Calculated properties

Task: estimate the HSE06 on r2SCAN geometries result for an O atom (neighbours Ga at 1.88 Å (which has 3 O), Zn at 2.07 Å (4 O), Zn at 2.08 Å (4 O), In at 2.20 Å (5 O); 2.66 Å from the defect) at an O vacancy (charge +1; the missing O was bonded to 1 In, 1 Ga and 2 Zn; nearest metals Ga at 1.8 Å, In at 2.0 Å, Zn at 2.1 Å, Zn at 2.1 Å and Zn at 3.5 Å) in amorphous multicomponent oxide with In, Ga and Zn cations in a mole ratio of 1:3:6 (remark: not checked against measurements; a learned potential made the glass; this form is never the stable one in HSE06).
Answer: isotropic ¹⁷O hyperfine coupling -76.6 MHz, principal ¹⁷O hyperfine value (smallest in size) -64.6 MHz, principal ¹⁷O hyperfine value (middle in size) -65.2 MHz and principal ¹⁷O hyperfine value (largest in size) -99.8 MHz

Task: estimate the HSE06 on r2SCAN geometries result for an O atom (neighbours Zn at 1.94 Å (which has 4 O), Zn at 1.97 Å (4 O), Zn at 2.00 Å (4 O), In at 2.21 Å (4 O); 2.72 Å from the defect) at an O vacancy (charge +1; the missing O was bonded to 2 In and 2 Zn; nearest metals In at 1.8 Å, Zn at 2.3 Å, In at 2.6 Å, Zn at 3.2 Å and Zn at 3.3 Å) in amorphous In-Zn oxide (In:Zn = 1:3) (remark: not checked against measurements; a learned potential made the glass; it may ionize in a larger cell; this form is never the stable one in HSE06).
Answer: isotropic ¹⁷O hyperfine coupling -62.7 MHz, principal ¹⁷O hyperfine value (smallest in size) -51.3 MHz, principal ¹⁷O hyperfine value (middle in size) -51.5 MHz and principal ¹⁷O hyperfine value (largest in size) -85.2 MHz